DFT results

Within MACE-MPA-0 (machine-learned potential), TaNb2Ru8Co in No. 8 is found to have a bulk modulus B_0 of 257 GPa.

Pd8In in No. 139 was studied in PET-OMat-S (machine-learned potential), where its bulk modulus B_0 equals 146 GPa.

Within MACE-MPA-0 (machine-learned potential), V2WNb2 in R-3m is found to have a bulk modulus B_0 of 197 GPa.

Within PET-OMAD-S (machine-learned potential), ordered Ga0.25Al0.75As0.25Sb0.75 in No. 156 is found to have a bulk modulus B_0 of 53 GPa.